Q: What does DFT-PBEsol give for BaSrHf2O6 (Fm-3m) (remark: doubtful)?
A: The hole effective mass (harmonic mean over directions) is 1.205 m_e.

Task: estimate the DFT-PBEsol result for Hf2Zr3O10 (C2/m) (remark: doubtful).
Answer: hole effective mass (harmonic mean over directions) 0.707 m_e

Q: What does vdW-DF-cx give for GaAlB2N4 (Amm2)?
A: The hole effective mass (harmonic mean over directions) is 0.638 m_e.

Q: What does DFT (r2SCAN) give for Pb2HfTiO6 (I4mm) (-1% biaxial strain in the (100) plane)?
A: The hole effective mass (harmonic mean over directions) is 0.518 m_e, the E_strained − E_unstrained is 2.359 meV atom⁻¹ and the mean biaxial stress (tension positive) is -2.609 GPa.